Simulation summary

crystal  symmetry  system  method  remark  result
copper  Fm$\bar{3}$m, no. 225  W impurity on the (100) surface, unreconstructed, with the step along [011], on the vicinal (9 -1 1) surface with terraces 11.4 Å wide, one W per 7.6 Å of step, relative to W in place of a top-layer Cu atom in the terrace's middle  RPBE on rescaled PBEsol geometries  not checked against measurements; relaxed with another moment than this method's  site energy of the solute embedded in the step edge in place of one copper atom 0.27 eV; site energy E$_{site}$ of an impurity substituting for an outermost-layer Cu atom at the bottom of the step -0.67 eV; site energy of the solute adsorbed at the step, with a bulk reservoir for the extra copper atom 0.92 eV; energy of the terrace adatom site, with the extra Cu atom at its bulk chemical potential 1.61 eV
beta-silicon nitride  -  Pt$_{\mathrm{Si}}$ center, net spin 0 μB at charge -2 and 1 μB at charge -3  DD-r2SCAN  the spin is unsure; such values missed their lab check  vertical emission energy for radiative capture of an electron by the defect in charge state -2 1.57 eV; vertical optical transition energy for electron ionization at q = -3 3.98 eV; vertical transition energy for radiative hole capture, initial charge state -3 2.97 eV; vertical photoionization energy for hole emission from charge state -2 5.38 eV
cyclo-C(CH$_2$CH$_3$)(SiI$_2$)CHCHCHCH adsorption structure on NiSi(111) with Ni/Si surface termination  -  -  optB88-vdW//rev-vdW-DF2  the same calculation in rev-vdW-DF2 missed its lab check  formation energy ΔE$_f$ with respect to gaseous CH$_4$, SiH$_4$, HI and H$_2$ 2.96 eV
Mo(N(CH3)2)2 adsorbed on Si-terminated tetragonal MoSi2(112) precovered with 14.5 Si per nm²  -  1.65 nm² cell  RPBE//rev-vdW-DF2  the same calculation in rev-vdW-DF2 missed its lab check on clean surfaces; the surface itself rearranges; the search may have missed a lower arrangement of the layer  reaction energy to form it from solid molybdenum and gaseous CH$_4$, NH$_3$ and H$_2$ 4.88 eV
baddeleyite-type hafnium dioxide  -  N$_{\mathrm{O}}$ center, on the 4e site with 3 Hf + 1 O neighbours at a mean 2.19 Å  HSE  a further charge may be stable; a charge may not be stable; the carriers may be the host's own; not checked against measurements  maximum stable charge state 5 e
SiMe2(NMe2)2 adsorbed on Ir(111), with a quarter layer of O in fcc hollows (2×2)  -  coverage 0.98 per nm², intact  vdW-DF2  not checked against measurements  E$_{ads}$ (negative for stable adsorption) -0.97 eV
fluorine-modified amorphous Al$_2$O$_3$ (bare starting surface, 0.9 substitutions/nm², each replacing one O with 2 F)  -  1.11 nm² cell  HSE06//r2SCAN+rVV10  a rebuilt layer, which a real surface needn't reach; one patch of a glass that a learned potential made; the slab may be too thin  E$_{VBM}$ − E$_{vac}$ for the upper half of the slab -7.88 eV; lowest empty level of the top half of the slab, measured from vacuum -2.46 eV
boron nitride  P6$_3$/mmc, no. 194  layered hexagonal structure, in tension along [0001], other stresses relaxed  r2SCAN+rVV10  -  ΔV/V$_0$ at 15% tensile strain 15.0 %; ΔV/V$_0$ at 17.5% tensile strain 17.5 %; ΔV/V$_0$ at 20% tensile strain 20.0 %
gas-phase dissociative electron attachment e⁻ + Sn(NEtMe)4 → Sn(NEtMe)3 + NEtMe⁻  -  -  r2SCAN-D4//ωB97X-D3(BJ)  not checked against measurements  thermochemical threshold E$_{th}$(0 K) 1.43 eV
a-InGaO (In:Ga = 1:5)  -  In atom (neighbours O at 2.08, 2.10, 2.11, 2.23, 2.24 and 2.33 Å; nearest metal Ga at 2.96 Å; 3.99 Å from the defect) at an O vacancy holding one H (charge 0; as H on metal; the missing O was bonded to 3 Ga; nearest metals Ga at 1.6 Å, Ga at 1.9 Å, Ga at 2.3 Å, Ga at 3.4 Å and Ga at 3.6 Å)  HSE06 on r2SCAN geometries  a learned potential made the glass; this form is never the stable one in HSE06  s contribution to the local spin moment in the PAW sphere 0.001 electrons; p spin population ρ$_p$ inside the atom's PAW sphere 0.000 electrons; local d spin magnetization in the PAW sphere 0.000 electrons
clean ruthenium (0001) surface  -  HfCl4 adsorbed on a full inhibitor layer of trimethylamine (bound by NMe3 → C3H8N* + ½ H2; 3.2 per nm²), less one molecule per cell,, 1.57 nm² cell, gas at 10 Pa  transition-state theory on optB88-vdW//r2SCAN+rVV10  not checked against measurements; with estimated vibrations  log10 of the equilibrium fractional coverage by the intact molecule at 250 °C, ignoring reactions 0.0
AlN(10-10), with one F on each top Al and one H on each top N, after adsorbing 2.2 HF per nm²  -  0.93 nm² cell  HSE06//r2SCAN+rVV10  a rebuilt layer, which a real surface needn't reach  vacuum level shift relative to the unmodified surface, referenced to the electrostatic potential deep in the slab -1.40 eV
gas-phase ion-pair formation e⁻ + Pd(allyl) → Pd⁺ + allyl⁻ + e⁻  -  -  CCSD(T)//ωB97X-D3(BJ)  not checked against measurements  thermochemical threshold E$_{th}$(0 K) 9.52 eV
wurtzite gallium(III) nitride  P6$_3$mc, no. 186  Li$_{\mathrm{Ga}}$ center, charge -1, spin 1/2, about C3v symmetry, nucleus: N with 4 Ga at 1.95 to 1.96 Å, 2.98 Å from the atom with the most spin, mean of 3 alike  r2SCAN on HSE06 geometries  in a test radical the isotropic part was over 25% off the all-electron value  isotropic ¹⁴N hfcc 4.65 MHz; axial part b of the ¹⁴N hyperfine interaction (A∥ = a$_{iso}$ + 2b) 2.71 MHz
c-silicon  -  As$_{\mathrm{Si}}$–Pt$_{\mathrm{Si}}$ complex, charge 0, spin 1/2, about Cs symmetry, nucleus: Si with 1 Pt at 2.33 Å and 3 Si at 2.33 to 2.40 Å, 2.33 Å from the atom with the most spin, mean of 2 alike  PBEsol on HSE06 geometries  the isotropic part lacks core polarization  isotropic part of the ²⁹Si hyperfine tensor -49.4 MHz; ²⁹Si anisotropic hyperfine parameter b (with A∥ = a + 2b) -12.9 MHz
amorphous InGaZnO$_4$  -  O atom (bonded to 1 In and 2 Ga; 3.85 Å from the defect) at an O vacancy (charge 0; the missing O was bonded to 1 In, 1 Ga and 2 Zn; nearest metals In at 1.7 Å, Ga at 1.7 Å, Zn at 2.4 Å, Zn at 2.8 Å and In at 3.6 Å)  r²SCAN  such values missed their lab check; a learned potential made the glass  NQCC C_Q for ¹⁷O 4.87 MHz; quadrupole asymmetry parameter η 0.54